Simulation summary

HSE06 (relaxed in HSE06) predicts that H_i in a-In-Zn-O (In:Zn = 1:5) (150-atom supercell, sample 4, E_F at the CBM, referenced to ½H₂) (remark: a learned potential made the glass; the activation energy is too high, to judge by measurements) has a formation energy of the most stable site plus percolation barrier for migration, charge +1 of 0.02 eV.
r2SCAN on r2SCAN+rVV10 geometries predicts that a C atom (bonded to 3 H and Al) of intact adsorbed AlMe3 on bare TiN(100) (coverage 0.86 per nm²) has a Bader effective charge of carbon in the ground state of -0.72 e.
ωB97M-V//ωB97X-D3(BJ) gives the gas-phase dissociation Fe(CO)4(PH3)⁺ → Fe(CO)4 + PH3⁺ (remark: not checked against measurements; the double hybrid and the other functionals disagree; a ground state's spin is unsure) a D(0 K) of 4.21 eV.
ωB97X-D3(BJ) gives the transition state of the gas-phase protolysis Ru(dmpd)2 + HCOOH → Ru(HCOO)(dmpd) + Hdmpd (singlet path; Hdmpd: 2,4-dimethyl-1,3-pentadiene, dmpd: 2,4-dimethylpentadienyl) a r_Ru–C (breaking bond) of 2.11 Å, a MBO(Ru–C) for the breaking bond of 2.81, a r_H–O (breaking bond) of 1.24 Å, a MBO(H–O) for the breaking bond of 0.47, a r(Ru–O) for the bond being formed of 2.13 Å and a Mayer bond order of the forming Ru-O bond of 0.46.
PBEsol + Boltzmann transport with a constant mean free path predicts that CaSi2 (space group I41/amd) (r2SCAN structure) (remark: the same calculation in r2SCAN missed its lab check) has an ordinary R_H at 295 K (H ∥ a, low-field limit, negative if electron-like) of 0.836 ×10⁻¹⁰ m³/C, a low-field ordinary R_H (295 K, H ∥ c) of 1.29 ×10⁻¹⁰ m³/C and an orientation-averaged normal Hall coefficient at 295 K (low field, negative for n-type conduction) of 0.986 ×10⁻¹⁰ m³/C.
transition-state theory on optB88-vdW//r2SCAN+rVV10 predicts that the reaction benzotriazole → C6H5N3* (with its ring open) on bare (111) face of copper (in-plane cell area 0.88 nm², pressure of the gas 10 Pa) (remark: r2SCAN+rVV10 missed its lab check on sticking probabilities; with estimated vibrations) has a log10(k/s⁻¹) from the adsorbed state at 250 °C of 4.3.
rev-vdW-DF2 predicts that Al/Sc-terminated Al₃Sc(111) with one Sc atom 4.9 Å below the surface replaced by Zn (remark: this method missed its lab check on pure metals) has a substitution energy of Zn for Sc relative to bulk Zn and bulk Sc of 2.79 eV.
LAK + Boltzmann transport with a constant mean free path predicts that CaIn₂ (space group P6₃/mmc) (r2SCAN-relaxed structure) (remark: not checked against measurements) has a three-axis average of the transverse orbital MR at a field-mean free path product of 100 T nm of 1.6 %, a three-axis average of the transverse orbital MR at a field-mean free path product of 1000 T nm of 95 %, an orbital LMR at B × MFP = 100 T nm (mean of three axes) of 0.23 % and an orbital LMR at B × MFP = 1000 T nm (mean of three axes) of 4.7 %.
RPBE//rev-vdW-DF2 gives hydrogen transfer from adsorbed Ta(NH₃)Cl to the N-terminated ε-TaN(10-11) surface to form adsorbed Ta(NH₂)Cl an intrinsic activation energy of the surface step, from the adsorbed reactant of 0.67 eV.
RPBE//rev-vdW-DF2 predicts that HF* → F* + H* on Al/Ir-terminated IrAl(110) has an intrinsic activation energy of the surface step, from the adsorbed reactant of 0.08 eV and an apparent activation energy relative to the gas-phase reactant of 0.08 eV.
optB88-vdW//r2SCAN+rVV10 predicts that the reaction [C2H3O2]* + HfCl4 → Cl* + [C2H3O2]HfCl3* at a full inhibitor layer of acetic acid (bound by AcOH → C2H3O2* + ½ H2; 6.8 per nm²), less one molecule per cell, on bare (0001) face of cobalt (lateral cell area: 1.47 nm²) (remark: not checked against measurements; from a constrained structure, not a true saddle) has a transition-state level, with the zero of energy at the separated reactants of -2.07 eV and an E_TS − E_IS, with the adsorbed state as initial state (IS) of 0.33 eV.
ωB97M-V/SMD//B3LYP-D4 gives the silicon nitride wet-etch step in which water, aided by H₂SO₄, cleaves the Si-N bond of the model cluster Si(NH₂)₂(OH)-NHSiH₃ in aqueous solution (associative reaction path, 1 M etchant as a preformed complex, 3 added explicit waters) (remark: this method missed its lab check; the change with temperature is unreliable; probably overstates the barrier, as another protonated group would leave first; ωB97M-V's Si-N barriers are far below those from measured etch rates) a maximum Gibbs energy rise from the reactants or any minimum to a later transition state at 80 °C of 41.9 kJ mol⁻¹, a log10 of the Eyring rate constant per bond (s⁻¹) at 80 °C and 1 M preassociated etchant of 6.7, a maximum Gibbs energy rise from the reactants or any minimum to a later transition state at 160 °C of 41.6 kJ mol⁻¹ and a log10 of the Eyring rate constant per bond (s⁻¹) at 160 °C and 1 M preassociated etchant of 7.9.
harmonic transition-state theory on RPBE//rev-vdW-DF2 predicts that the reaction CHCHCHC* → CHCHC* + CH* on Ru(0001) precovered with 11.8 O per nm² (1.02 nm² cell) (remark: the layer rearranges into a higher form than its reference, and a lower one may exist) has a log10 of the reverse rate constant in s⁻¹ at 300 °C, per site at unit coverages of 5.7.
PW6B95-D3(BJ)//ωB97X-D3(BJ) gives the gas-phase reaction Ru(C2H5)Cp(CO)2 + SiF(OSiH3)3 → RuCpF(CO)2 + Si(OSiH3)3(CH2CH3) (second reactant: a molecular model of a fluoride; surface modeled: silica) (remark: not checked against measurements; part of the path wasn't followed, so the barrier may be higher) a Δ‡H at 298 K (singlet PES, referenced to separated reactants) of 184.7 kJ mol⁻¹.
HSE06 gives interstitial Si in wurtzite beryllia (space group P6₃mc) (atoms exchanged with reservoirs of the pure elements) (remark: a lower state may be missing; not converged with the cell's size; not checked against measurements) a ΔE_f(q = -4) with the Fermi energy at the VBM of 41.28 eV.
PBEsol predicts that the band of the antisymmetric deformation of CH3 bonded to C (12 modes per cell) at the reacting site after the step O-H* + Mo(NtBu)2(NMe2)2 → O-Mo(NtBu)2(NMe2)* + HNMe2 on hydroxylated (101) face of α-cristobalite SiO₂ with 4.9 OH nm⁻² present as single silanols (lateral cell size 1.6 nm²) (remark: such values missed their lab check in r2SCAN+rVV10; the product may have lower forms) has an intensity-weighted average harmonic wavenumber of 1420 cm⁻¹.
ωB97M-V//r2SCAN+rVV10 predicts that the reaction AlH2* + F* + SiH4(g) → AlH3* + SiH3F(g) at a top Al atom (originally bonded to 2 O and 2 F) on amorphous Al2O3 with 7.2 F per nm² (1.11 nm² cell) (remark: not checked against measurements; a state may be metastable; one patch of a glass that a learned potential made; the surface is metastable, as it has a lower form) has a reaction energy ΔE for taking up the ligand of 1.42 eV.
PBE0-D3(BJ)//ωB97X-D3(BJ) predicts that gaseous NH3 (name: ammonia) has an ionisation energy (vertical) of 10.77 eV and an adiabatic ionization potential of 10.02 eV.
r²SCAN gives an extra F atom in amorphous WN (in one cell, at the most stable site, with nearby atoms W 2.05, W 2.10, N 2.38 Å away) (remark: a learned potential made the glass) a frequency of the lowest of three localized F vibrations with the host held fixed of 202 cm⁻¹, a frequency of the second-lowest of the three fluorine vibrational modes with the host held fixed of 416 cm⁻¹ and a highest of the three normal-mode frequencies of fluorine in a rigid host of 486 cm⁻¹.
r2SCAN-D4/SMD//B3LYP-D4 gives HF₂⁻-induced Si–Si bond breaking in SiH(OSiH₃)₂–SiH₃ in water (cluster model for native silicon oxide) (extra explicit waters: 3, etchant: 1 M, mechanism: associative) (remark: this method missed its lab check; no saddle was found, so a constrained structure stands in for it) a ΔG‡(TS1) vs. separated reactants (Si–F formation + H transfer, 25 °C) of 46.7 kJ mol⁻¹ and a ΔG_TS2 (Si-Si breaking, T = 25 °C, relative to the free reactants) of 59.5 kJ mol⁻¹.
HSE06 predicts that As on Si's site next to O on C's site in 4H-SiC (space group P63mc) (in its lowest form at each charge) (remark: the pair may not be bound; its two charges lie on unlike sites or axes; a charge isn't stable at this strain; not checked against measurements) has a CTL (+3/+2) referenced to the valence band edge, +2% in-plane biaxial strain on (001) of -0.261 eV, a Fermi level above E_V at which the stable charge state changes between +3 and +2, for the lowest-energy defect orientation at -1% strain under uniaxial stress along [100] of -0.029 eV and a Fermi level above E_V at which the stable charge state changes between +3 and +2, for the lowest-energy defect orientation at +1% strain under uniaxial stress along [100] of -0.060 eV.
TASK predicts that CrB-type scandium monosilicide (space group Cmcm) (remark: not checked against measurements) has a ρ₀λ product along a (constant mean free path approximation) of 45.7 ×10⁻¹⁶ Ω m², a product of bulk resistivity and electron mean free path for current along b, with constant mean free path of 31.1 ×10⁻¹⁶ Ω m², a product of bulk resistivity and electron mean free path for current along c, with constant mean free path of 7.02 ×10⁻¹⁶ Ω m² and a directionally averaged resistivity–mean free path product, constant-λ approximation of 15.3 ×10⁻¹⁶ Ω m².
r²SCAN gives P-doped Σ3 (111)[1-10] symmetric tilt grain boundary in bcc Mo (ground-state solute position, one solute per 0.69 nm² of boundary) a shortest P-Mo distance from the solute of 2.24 Å, a q_Bader of the P solute of -1.05 e and a Voronoi polyhedral volume of the P solute atom of 13.0 Å3.
PBEsol on rescaled r2SCAN geometries gives a free-standing 0.41 nm thick (111) film of nickel monoaluminide (space group Pm-3m) (5 atomic layers, Al-terminated on both sides, T = 300 K, transport along [1-21]) (remark: not checked against measurements) a ballistic conductance per unit width for a Fermi level shift of -0.2 eV of 6.12 G₀/nm, a ballistic conductance per unit width for a Fermi level shift of -0.1 eV of 5.60 G₀/nm, a ballistic conductance per unit width for a Fermi level shift of +0.1 eV of 4.11 G₀/nm and a ballistic conductance per unit width for a Fermi level shift of +0.2 eV of 3.32 G₀/nm.